Computed values

According to DFT (r2SCAN), MgNi2H3 (space group Cmce) has a volume of 8 Å³ per atom.
At the DFT (r2SCAN) level, Ni_Fe (site 2 of 2) in tetragonal MnFe3Al4 (space group #123) (1 out of 12) (remark: doubtful: the cells may be in different spin or electronic states, so their differences needn't come from the stated change) shows a substitution energy of -1.0 eV.
According to MACE-MPA-0 (machine-learned potential), monoclinic Hf7CrZn4N4 (space group #8) has a volume of 15 Å³ per atom.
At the DFT (PBEsol) level, a neutral Co vacancy in FrCoF3 (space group P63/mmc) (30-atom cell) shows a density of states within about 0.4 eV of the Fermi level of 0.564 states/eV per atom, a spin polarisation near the Fermi level of -99.91 %, a net spin moment of the cell of 17 μB and a largest spin moment on one atom of 2.854 μB.
According to hybrid DFT (HSE06), the (010) surface of FePd3Cu (space group Cmcm) (8.9 Å film) has a calculated band gap of 0.0 eV.
At the HISS level, Sc substituting for Mo (site 2 of 2) in WTiMo2S8 (space group Pmm2) (1 in 4) shows a density of states within about 0.4 eV of the Fermi level of 0.148 states/eV per atom.
At the DFT (PBEsol) level, a slab cut parallel to the (101) plane of RuCo4Al5 (approximately 11 Å thick, {510} in cubic notation) shows a density of states within about 0.2 eV of the Fermi level of 0.640 states/eV per atom, a spin polarisation near the Fermi level of -21.11 % and a largest spin moment on one atom of 1.450 μB.
According to PET-OMat-S (machine-learned potential), monoclinic Ni5Pt3Sn8 (space group #12) has an energy of formation of -0.4 eV per atom.